triclinic Cu₂Mn₅Si₄O₁₄ in P-1 | PBE+U | net magnetization: 0.2 μB/atom
orthorhombic Pt₂GaSb in Pmn2₁, +1.2% biaxial strain in the (001) plane | DFT-PBEsol | calculated energy gap: 0.0 eV
hexagonal Ti₂GaB in P6₃/mmc | PET-OMAD-S (machine-learned potential) (remark: without LO-TO splitting) | highest-frequency Γ mode without LO–TO splitting: 600 cm^-1
tetragonal IrMn in P4/mmm, -1.5% uniaxial strain along [110] | MACE-MPA-0 (machine-learned potential) | strain energy E_s: 1.767 meV atom⁻¹ | uniaxial normal stress (compression negative): -2.806 GPa
orthorhombic ZrGe₃O₈ in C222, +1% biaxial strain in the (001) plane, other dimensions held | DFT-PBE | electron effective mass m*: 0.37 m0
Bi2STe2 in R3m, at 3 GPa | PBE+D3(BJ) | unit-cell edge length a: 4.194 Å | lattice parameter c: 28.19 Å | theoretical density: 8.181 g/cm^3 | mean nearest-neighbour (NN) spacing: 2.936 Å | shortest Te nearest-neighbour distance: 2.998 Å | longest Te bond length in the first coordination shell: 3.236 Å [experiment: Bi2STe2 (tetradymite, R-3m) at ambient pressure: density 7.3 g/cm³]
IrNiSi2 in Pmn21, -1.5% biaxial strain in the (001) plane | DFT-PBEsol | N(E) within ~0.2 eV of E_F: 0.170 states/eV per atom | strain energy E_s: 6.957 meV atom⁻¹ | average in-plane normal stress (+ tensile, − compressive): -5.670 GPa
rock-salt rubidium chloride | HSE06@PBE | calculated energy gap: 6.3 eV [experiment: band gap 8.5 eV (rock salt, mostly low-temperature values)]
rhombohedral Cs₄InNbBr₁₂ in R-3m, +0.8% uniaxial strain along [11-20] | PET-MAD-S 1.6 (machine-learned potential) | volume per atom: 36 A^3/atom
rhombohedral PbHgTe₂ in R3m, +1.2% biaxial strain in the (0001) plane | DFT (LDA) | electron effective mass m*: 0.26 m0
trigonal rubidium hexafluorotitanate(IV) in P-3m1 | DFT-PBE | C33: 30.68 GPa | C44: 6.11 GPa | isotropic Poisson ratio (VRH): 0.315 | speed of sound (longitudinal, polycrystalline): 3.062 km s⁻¹ | transverse sound velocity v_t of the polycrystalline aggregate: 1.592 km s⁻¹ | Debye temperature derived from elastic moduli: 204.9 K
rhombohedral Tl₂Cr₃VO₈ in R-3m | DFT-r2SCAN | largest atomic spin magnetic moment: 3.010 μB
trigonal PdSTe in P3m1 | LDA (VWN) | N(E) within ~0.2 eV of E_F: 0.422 states/eV per atom
monoclinic LiInBr₂I₂ in P2/m, +2% biaxial strain in the (100) plane | HSE06@PBE | calculated direct band gap: 2.616 eV
CoFe2O4 in Fd-3m, +1.5% biaxial strain in the (001) plane, other dimensions held | DFT-PBEsol | net magnetization: 0.7 μB/atom [experiment: unstrained CoFe2O4 (spinel, Fd-3m): saturation moment per atom 0.529 μB]
orthorhombic CoAg in Cmmm | DFT-r2SCAN | N(E) within ~0.2 eV of E_F: 0.611 states/eV per atom | average Fermi velocity: 4.790 10⁵ m/s | spin polarisation near the Fermi level: -57.99 % | largest atomic spin magnetic moment: 2.077 μB